According to r2SCAN, Pd₃CuGe₂ (Ibam) has an Im ε_inter at ħω = 0.5 eV of 49, an Im ε_inter at ħω = 0.75 eV of 43, an Im ε_inter at ħω = 1 eV of 29, an Im ε_inter at ħω = 1.25 eV of 23, an Im ε_inter at ħω = 1.5 eV of 22 and an Im ε_inter at ħω = 2 eV of 16.
At the r2SCAN level, Zr₂AgIn₅ (Pbam) shows an Im ε_inter at ħω = 0.5 eV of 33, an Im ε_inter at ħω = 0.75 eV of 24, an Im ε_inter at ħω = 1 eV of 19, an Im ε_inter at ħω = 1.25 eV of 18, an Im ε_inter at ħω = 1.5 eV of 21 and an Im ε_inter at ħω = 2 eV of 29.
At the r2SCAN level, NbWPd (P4/nmm) shows an Im ε_inter at ħω = 0.5 eV of 50, an Im ε_inter at ħω = 0.75 eV of 35, an Im ε_inter at ħω = 1 eV of 28, an Im ε_inter at ħω = 1.25 eV of 33, an Im ε_inter at ħω = 1.5 eV of 30 and an Im ε_inter at ħω = 2 eV of 34.
According to r2SCAN, Ag₂Au₈In (C2/m) has an Im ε_inter at ħω = 0.5 eV of 97, an Im ε_inter at ħω = 0.75 eV of 65, an Im ε_inter at ħω = 1 eV of 34, an Im ε_inter at ħω = 1.25 eV of 18, an Im ε_inter at ħω = 1.5 eV of 12 and an Im ε_inter at ħω = 2 eV of 5.4.